* Zr(0001)/Li₃As(101̄0) interface, coincidence cell 3: r²SCAN+rVV10 shortest distance across 2.86 Å, interface dipole 2.46 eV
* Na(110)/BAs(110) interface: r²SCAN+rVV10 shortest distance across 2.66 Å, interface dipole -1.79 eV
* Pnnm CuSe2(101) on Fm-3m RbCl(110): r²SCAN+rVV10 shortest distance across 3.35 Å, interface dipole 0.453 eV
* SrPd₅(101̄0)/KHoS₂(101̄4) interface: r²SCAN+rVV10 shortest distance across 2.27 Å, interface dipole 1.55 eV
* Pa(101)/AgInTe₂(110) interface: r²SCAN+rVV10 shortest distance across 3.09 Å, interface dipole -0.814 eV
* Tl(101̄1)/hexagonal CdS(101̄0) interface: r²SCAN+rVV10 shortest distance across 2.88 Å, interface dipole -1.22 eV
* P63/mmc Ta4AlC3(0001) on R-3c Cr2O3(0001): r²SCAN+rVV10 shortest distance across 1.79 Å, interface dipole 1.64 eV
* Al(111)/MgAl₂O₄(111) interface, coincidence cell 3: r²SCAN+rVV10 shortest distance across 1.84 Å, interface dipole 3.69 eV
* Bi₂O₃(101̄)/Cu₃TaS₄(100) interface: r²SCAN+rVV10 shortest distance across 2.01 Å
* HfRu(110)/RbNdO₂(101̄4) interface: r²SCAN+rVV10 shortest distance across 2.03 Å, interface dipole 3.33 eV
* cubic C(111)/RuP₂(010) interface: r²SCAN+rVV10 shortest distance across 1.84 Å
* FeAs₂(001)/6H SiC(0001)B interface: r²SCAN+rVV10 shortest distance across 1.97 Å